Simulation summary

SiFI₂* → SiI₂* + F* step on the Si-terminated PtSi(011) slab (axes b < a < c); RPBE//rev-vdW-DF2 (remark: not checked against measurements); reaction energy at infinite separation of the adsorbed species -0.16 eV
bare Mo(110), reaction C7H5O* + H2 → benzaldehyde + H* at a full inhibitor layer of benzaldehyde (bound by benzaldehyde → C7H5O* + ½ H2; 2.0 per nm²), 1.54 nm² cell; RPBE//r²SCAN+rVV10 (remark: r2SCAN+rVV10 missed its lab check on layers' densities and losses); energy of the adsorbed products relative to the separated reactants -0.64 eV; energy of the separated products relative to the separated reactants 0.52 eV; energy cost of desorbing the volatile by-product 1.17 eV
a-Al$_2$O$_3$ (7.2 OH/nm²), reaction O-H* + MoOCl4 → O-MoOCl3* + HCl at a full inhibitor layer of acetic acid (bound by AcOH + OH* → C2H3O2* + H2O; 5.4 per nm²), less one molecule per cell,, simulation cell cross-section 1.11 nm²; HSE06-D3(BJ)//r²SCAN+rVV10 (remark: not checked against measurements; a surface atom is drawn up, over an unknown barrier; one patch of a glass that a learned potential made; the reference layer relaxed to a lower form; the slab has a lower form); energy of the adsorbed products relative to the separated reactants 0.36 eV; energy of the separated products relative to the separated reactants 0.48 eV
reaction P2* → 2 P* on Si-terminated MnP-type RhSi(011) (axes b < a < c); RPBE//rev-vdW-DF2 (remark: not checked against measurements); reaction energy at infinite separation of the adsorbed species -0.27 eV
otherwise clean Si(001)-2×1, reaction SiH3* → SiH2* + H* (decomposition of an adsorbed fragment; the group's H moves to a surface Si atom that is three or more bonds from its site, and its Si atom bonds to a surface Si atom that is two bonds from its site) at the two atoms of one dimer (Si-SiH3 and Si-H), 2.36 nm² cell; r²SCAN+rVV10 (remark: not checked against measurements; a bare dimer is flat rather than buckled in some state); reaction energy -0.71 eV; reaction energy to the product at the most stable site found -0.90 eV
reaction WH2(cyclo[CCHCHCHCH])(Cp)* → WH2(Cp)* + cyclo[CCHCHCHCH]* on W(110); r²SCAN+rVV10//rev-vdW-DF2 (remark: this method puts whole depositions too far uphill); reaction energy at infinite separation of the adsorbed species -0.03 eV
Pt(111) with 3.7 Cl/nm² on the terrace, etch step *PtCl3 + *Cl → PtCl4(g) (the Pt is an adatom, and takes Cl from the terrace), 1.07 nm^2 surface supercell; rev-vdW-DF2//r²SCAN+rVV10 (remark: not checked against measurements; its electronic state is in doubt); E$_{rxn}$ to the adsorbed product state 0.06 eV; reaction energy to the adsorbed product in its most stable configuration found -0.12 eV
elementary step CHCCHCHC* + * → CCHCHC* + CH* on Ru(10$\bar{1}$1); optB88-vdW//rev-vdW-DF2 (remark: not checked against measurements); reaction energy at infinite separation of the adsorbed species -0.90 eV